First-principles data

| Formula | Functional | VBO (YScO3 relative to GaP) [eV] | CBO (YScO3 relative to GaP) [eV] |
|---|---|---|---|
| YScO3(100) on GaP(110) | r2SCAN+rVV10 with HSE06 band edges | -2.76 | 1.33 |